Computed values

Compound & Functional & Remark & Result \\
\hline
hexagonal MoTe2(0001) covered by Hf2N2S(01-11), fit 2 & r²SCAN+rVV10 with HSE06 band edges & - & valence-band offset (Hf2N2S minus MoTe2) -0.306 eV; conduction-band offset (Hf2N2S minus MoTe2) 0.235 eV \\
RuP2(010)/SiC(110) (F-43m) interface, fit 4 & r²SCAN+rVV10 & - & work of separation 2.49 J/m^2; smallest cross-interface atomic separation 1.78 Å; interface dipole 0.0405 eV \\
monolayer WSSe stacked on monolayer MoTe2 & r²SCAN+rVV10 with HSE06 band edges & this method failed a lab check: barrier for holes & valence-band offset (MoTe2 minus WSSe) 0.160 eV \\
monolayer MoSSe stacked on monolayer InSe & r²SCAN+rVV10 with HSE06 band edges & - & conduction-band offset (MoSSe minus InSe) 0.407 eV \\